DFT results

r2SCAN+SOC predicts that Au$_8$Ag (110) (space group I4/mmm, #139) (6.1 Å film) (remark: doubtful) has a density of states within about 0.2 eV of the Fermi level of 0.331 states/eV per atom.

r2SCAN predicts that the (10-10) surface of Fe2PtNi (space group R-3m) (6.8 Å film) has a density of states within about 0.2 eV of the Fermi level of 0.766 states/eV per atom, a spin polarisation near the Fermi level of -61.25 % and a largest spin moment on one atom of 3.148 μB.

HISS gives FeCoHfSi$_2$ (100) (space group I$\bar{4}$m2, #119) (7.5 Å film) a density of states within about 0.2 eV of the Fermi level of 0.351 states/eV per atom.

HSE06 predicts that a freestanding sheet of CoTeI (space group Pmmn, #59) (2 layers) has a density of states within about 0.2 eV of the Fermi level of 0.221 states/eV per atom.

LDA predicts that LaPtAs (110) (space group I4$_1$md, #109) (8.9 Å film) has a density of states within about 0.2 eV of the Fermi level of 0.373 states/eV per atom.

HSE03 predicts that the (100) surface of TaW6 (space group I4/mmm) (4.8 Å film) has a density of states within about 0.2 eV of the Fermi level of 0.923 states/eV per atom.

r2SCAN+SOC predicts that the (110) surface of TaWSi4 (space group P4/mmm) (4.6 Å film) has a density of states within about 0.2 eV of the Fermi level of 0.607 states/eV per atom.

HSE06 gives RuCo$_6$ (10$\bar{1}$1) (space group R$\bar{3}$, #148) (8.3 Å film) a density of states within about 0.2 eV of the Fermi level of 0.264 states/eV per atom, a spin polarisation near the Fermi level of -6.32 % and a largest spin moment on one atom of 2.300 μB.

HISS predicts that a (110)-oriented slab of Hf$_5$RuRh$_4$ (about 9 Å thick, with Co for the outermost Rh) has a density of states within about 0.2 eV of the Fermi level of 0.356 states/eV per atom.

vdW-DF2 gives the (100) surface of Ta6Nb5 (space group C2/m) (17.6 Å film) a density of states within about 0.2 eV of the Fermi level of 1.329 states/eV per atom.

HISS gives a (100)-oriented slab of ordered In$_{0.25}$Ga$_{0.75}$ (about 8 Å thick ({110} on the underlying tetragonal axes), with Zn for the outermost Ga) (remark: doubtful) a density of states within about 0.2 eV of the Fermi level of 0.333 states/eV per atom.

HSE06 gives the (010) surface of BaIn2Ga (space group Amm2) (10.1 Å film) (remark: doubtful) a density of states within about 0.2 eV of the Fermi level of 0.358 states/eV per atom.